First-principles data

We ran HSE06 on Ga<sub>3</sub>In<sub>2</sub>As<sub>2</sub>Sb<sub>3</sub> in Imm2 and found that its average electron effective mass is 0.02 mₑ. When Mo<sub>4</sub>S<sub>6</sub>TeSe in P1 is calculated with optB88-vdW, the average electron effective mass is 0.69 mₑ. When a 2D sheet of TiZrS<sub>4</sub> in P2/m (number of layers: 1) is calculated with r2SCAN (remark: doubtful), the average electron effective mass is 0.49 mₑ. We ran LDA on TlSe-type KInS2 in I4/mcm and found that its average electron effective mass is 0.26 mₑ. When RbKPtTe2 in Imm2 is calculated with r2SCAN, the average electron effective mass is 0.43 mₑ. We ran r2SCAN+D3(BJ) on NbPo2H in R3m and found that its average electron effective mass is 0.44 mₑ. When K2CdSnS4 in I-4 is calculated with LDA, the average electron effective mass is 0.31 mₑ. When BiSb<sub>3</sub>Se<sub>4</sub>Cl<sub>4</sub> in Cm is calculated with HSE06+D3(BJ), the average electron effective mass is 0.35 mₑ. When NbBiBa<sub>2</sub>O<sub>6</sub> in C2/m is calculated with mBEEF (remark: doubtful), the average electron effective mass is 0.50 mₑ. When SnBa<sub>2</sub>Te<sub>3</sub> in C2/c is calculated with WC, the average electron effective mass is 0.29 mₑ. We ran optB88-vdW on a 2D sheet of Sn<sub>2</sub>CaS<sub>5</sub> in Pmmn (layer count 2) and found that its average electron effective mass is 0.29 mₑ. When Au<sub>3</sub>Na<sub>2</sub>RbSb<sub>2</sub> in R-3m is calculated with r2SCAN (remark: doubtful), the average electron effective mass is 0.22 mₑ.